Simulation summary

| crystal | symmetry | system | method | work function φ [eV] |
|---|---|---|---|---|
| MnNi4 | I4/m | (110) surface, ending in half a plane of Mn over Ni | r²SCAN | 4.0 |